{"formula": "wurtzite gallium(III) nitride", "sg": "P6_3mc, No. 186", "case": "gallium-site vacancy (V_Ga), charge 0, spin 3/2, about C3v symmetry, nucleus: Ga with 4 N at 1.92 to 1.96 Å, 1.92 Å from the atom with the most spin, mean of 6 alike", "xc": "r2SCAN on HSE06 geometries", "remark": "the isotropic part lacks core polarization; in a test radical the isotropic part was over 25% off the all-electron value", "A_iso(⁶⁹Ga) [MHz]": -31.9, "anisotropic part (A∥ − a_iso)/2 of the ⁶⁹Ga hyperfine interaction [MHz]": -0.37}
{"formula": "monoclinic gallium(III) oxide", "case": "interstitial carbon (C_i), charge +3, spin 1/2, about Cs symmetry, nucleus: Ga with 4 O at 1.79 to 1.97 Å, 2.4 Å from the atom with the most spin, mean of 2 alike", "xc": "DD-PBE0 on HSE06 geometries", "remark": "this charge is never the stable one; the isotropic part lacks core polarization", "A_iso(⁶⁹Ga) [MHz]": -47.2, "anisotropic part (A∥ − a_iso)/2 of the ⁶⁹Ga hyperfine interaction [MHz]": 3.89}